compound; space group; case; experiment; theory; formation enthalpy [eV per atom]
CsGaTe2; Immm; -; -; r²SCAN; -0.86
orthorhombic SrBr₂; Pnnm, No. 58; -; SrBr2 (P4/n): formation enthalpy -717.6 kJ/mol (298 K); r²SCAN; -2.39
rhombohedral V₂CN; R-3m, No. 166; no spin; -; r²SCAN; -0.86
monoclinic Cs₂PtAu₂C₄N₄; C2/m, No. 12; -; -; r2SCANh; -0.06